First-principles data

PBEsol+D3(BJ)-ATM predicts that KTaF6 (potassium hexafluorotantalate(V)) (No. 225) (cell parameters taken from RbTaF6) (remark: without LO-TO splitting) has a top zone-centre optical mode of 672 cm^-1.